Simulation summary

* Ba2TaTiO6 [P4/mmm]: r²SCAN formation energy per atom -3.4 eV atom⁻¹
* Hf3Mo3C2N4 [P-3m1]: PBE (remark: doubtful: it includes the strain energy of another functional's geometry) formation energy per atom -0.5 eV atom⁻¹
* SrPbTiSnS6 [F-43m]: PBE formation energy per atom -0.7 eV atom⁻¹
* CdHgZn3Te5 [Cc]: PBE formation energy per atom -0.5 eV atom⁻¹
* Mg2ZrTiO6 [I4/m]: r²SCAN (remark: doubtful: it includes the strain energy of another functional's geometry) formation energy per atom -3.0 eV atom⁻¹
* AsNbO4 [Cmmm]: PBEsol (remark: doubtful: it includes the strain energy of another functional's geometry) formation energy per atom -1.9 eV atom⁻¹
* NbW3Se8 [Pmm2]: r2SCAN+D3(BJ) formation energy per atom -0.7 eV atom⁻¹
* Li6CoMnN4 [I222]: PET-OMat-S (machine-learned potential) formation energy per atom -0.5 eV atom⁻¹